Computed values

Crystal; Space group; Functional; Result
Fe₃PdAl₄; P2/m; r2SCAN; highest spin moment in any atom-centred sphere 2.28 μ_B
NaCu₂UBr₈; P1̄; r2SCAN+U; "electron DOS effective mass 5.8 mₑ; electron effective density of states (Nc) at room temperature 3.5e+20 cm^-3; energy of the next same-spin conduction band above the lowest conduction band 1.05 eV; m_h* 4.1 mₑ; hole DOS mass m_dh 4.6 mₑ; effective DOS N_v (T = 300 K) 2.5e+20 cm^-3"
CaMgNi₁₀; Pmmm; r2SCAN; "magnetization 0.39 T; Fermi-level spin polarization -66 %"
Th4GeTe4; C2/m; r2SCAN+rVV10; "ε_2 at 0.5 eV excluding the intraband (Drude) term 22; ε_2 at 0.75 eV excluding the intraband (Drude) term 30; ε_2 at 1 eV excluding the intraband (Drude) term 23; ε_2 at 1.25 eV excluding the intraband (Drude) term 11; ε_2 at 1.5 eV excluding the intraband (Drude) term 5.7; ε_2 at 2 eV excluding the intraband (Drude) term 4.2"